Simulation summary

compound, space group, method, bare plasma frequency ωpl [eV], Fermi velocity vF (rms) [×10⁵ m/s], product of resistivity and mean free path [×10⁻¹⁶ Ω m²], min. plasma freq. [eV], ħω_p (max) [eV], figure of merit ρλ along the optimal transport axis [×10⁻¹⁶ Ω m²]
orthorhombic Cu₃GeS₄, Pmn2₁, r²SCAN, 2.29, 2.64, 26.4, 2.04, 2.54, 22.3
rhombohedral CePrN₂, R3̄m, r²SCAN, 2.48, 2.75, 25.8, 1.94, 2.71, 21.9
orthorhombic Ni₂PdGe₂, Immm, r²SCAN, 5.41, 6.01, 11.3, 4.45, 6.64, 8.77
tetragonal Pt₆AlGe, P4/mmm, r²SCAN, 3.02, 3.29, 19.0, 2.96, 3.04, 18.8
calcium-intercalated graphite (CaC₆), -, r²SCAN, 6.04, 8.49, 11.8, 3.39, 7.00, 8.99
orthorhombic Ti₃VZn₂, Cmmm, r²SCAN, 1.84, 1.96, 30.9, 1.12, 2.15, 23.3
VAuGa, C2/m, r²SCAN, 3.73, 5.13, 20.5, 2.30, 4.84, 13.5
hexagonal ordered Hf₀.₅Zr₀.₅As, P6₃mc, r²SCAN, 2.97, 4.54, 27.8, 2.28, 3.26, 23.9
orthorhombic Mg₅Au, Cmcm, r²SCAN, 5.98, 8.71, 12.8, 5.26, 6.76, 10.3
YCu2, Imma, r²SCAN, 4.20, 4.42, 13.9, 3.66, 5.10, 10.3
Ta2WSe2S4, P3m1, r2SCAN+rVV10, 1.91, 2.55, 38.9, 0.50, 2.31, 26.8
tetragonal Sr₂MgRh₄P₃, P4̄m2, r²SCAN, 3.39, 4.45, 20.5, 3.28, 3.60, 18.0